When cubic Mg₃NiO₄ [Pm3̄m, no. 221] is calculated with r²SCAN+U, the maximum local moment m_max is 1.65 Bohr magnetons, the magnetization is 0.00 T and the FM stabilisation energy against the most favourable competing order is -138.3 meV per magnetic atom.

When hexagonal CaNi₅ [P6/mmm, no. 191] is calculated with DFT (r2SCAN), the maximum local moment m_max is 0.62 Bohr magnetons, the magnetization is 0.38 T, the magnitude of the spin polarization at the Fermi level is 69 % and the FM stabilisation energy against the most favourable competing order is 30 meV per magnetic atom.

When orthorhombic NiOsO₄ [Cmmm, no. 65] is calculated with DFT (r2SCAN), the maximum local moment m_max is 1.43 Bohr magnetons, the magnetization is 0.18 T, the magnitude of the spin polarization at the Fermi level is 32 % and the FM stabilisation energy against the most favourable competing order is 28 meV per magnetic atom.

We ran DFT (r2SCAN) on Ti4ZnBi2 [I4/mcm] and found that its maximum local moment m_max is 0.93 Bohr magnetons, its magnetization is 0.41 T, its magnitude of the spin polarization at the Fermi level is 25 % and its FM stabilisation energy against the most favourable competing order is 13 meV per magnetic atom.